Computed values

| compound | symmetry | case | method | remark | result |
|---|---|---|---|---|---|
| alpha-quartz germanium dioxide | P3_121, no. 152 | Al–Y complex (Al_Ge–Y_Ge), charge 0, atom: Al with 4 O at 1.70 to 1.87 Å, part of the defect | HSE06 ΔSCF on r2SCAN geometries | such values missed their lab check, which had only other elements | Al 2p core-level binding energy shift relative to substitutional Al on the Ge site in charge state -1 1.66 eV |
| Al2O3/Al0.25Ga0.75N(0001) | - | Al atom (bonded to 5 O at 1.77 to 2.25 Å; 3.3 Å from the defect's centre; 1.9 Å into the amorphous Al2O3 from the interface at the Ga face (0001) of Al0.25Ga0.75N) at interstitial H (charge +1; 0.7 Å into the amorphous Al2O3 from the interface at the Ga face (0001) of Al0.25Ga0.75N) in a stack | r2SCAN ΔSCF on HSE06 geometries | atoms' shifts narrowly missed their lab check; one small model of the interface; the glass has partly ordered; a bond of the stack has broken; the frozen core made Al's shifts 12% off in test molecules; includes this model's interface dipole | Al 2p binding energy shift referenced to the average in the interior of defect-free Al0.25Ga0.75N 1.35 eV |